First-principles data

[PBE0-D3(BJ)//ωB97X-D3(BJ)] dissociative attachment process e + MoO2I2 → O⁻ + MoOI2 in the gas phase (remark: not checked against measurements): 0 K thermochemical limit for the reaction = 4.43 eV
[CCSD(T)//ωB97X-D3(BJ)] the gas-phase dissociative ionization e⁻ + GaHF → GaH⁺ + F + 2 e⁻ (remark: not checked against measurements): 0 K thermochemical limit for the reaction = 12.49 eV